First-principles data

Compound	Case	Functional	Remark	In-plane stress along the cell's 5.09 Å edge (of the equally strained bulk crystal, positive if tensile) [GPa]	In-plane stress perpendicular to the cell's 5.09 Å edge (of the equally strained bulk crystal, positive if tensile) [GPa]	In-plane shear stress magnitude along the cell's 5.09 Å edge (of the equally strained bulk crystal) [GPa]	Surface stress along the cell's 5.09 Å edge (positive if tensile) [N/m]	Surface stress perpendicular to the cell's 5.09 Å edge (positive if tensile) [N/m]	Magnitude of the shear surface stress along the cell's 5.09 Å edge [N/m]
unsupported 8-cation-layer (011) slab cleaved from ferroelectric o-Hf$_{0.5}$Zr$_{0.5}$O$_{2}$ (Pca21)	polar axis c, Hf and Zr in alternate planes, at -3% biaxial strain, with 1 × (OH⁻ added on the positive face and H⁺ added on the negative face) per 35 Å² cell	r²SCAN+rVV10	not checked against measurements	-13.63	-11.32	0.10	1.92	6.42	0.33